DFT results

r2SCAN gives an O atom (bonded to 1 In, 1 Ga and 1 Zn; 2.28 Å from the defect) at interstitial H (charge -1; as a hydroxyl; nearest metals Zn at 2.4 Å, Zn at 2.4 Å, Ga at 2.5 Å, In at 2.9 Å and Ga at 2.9 Å) in amorphous InGaZnO4 with a low mass density of 5.53 g cm⁻³ (remark: not checked against measurements; a learned potential made the glass; metals trap two of the electrons, and in HSE06 such forms are almost never as stable as charge +1; includes a lasting rearrangement of the glass; without the cell's charged background, about 0.2 eV higher per unit of positive charge; with the core hole its sign may differ) a ΔEB(O 1s, initial state) with respect to the pristine-film O average of -0.05 eV and an initial-state chemical shift of the O 1s XPS binding energy from the same atom's defect-free value of 0.21 eV.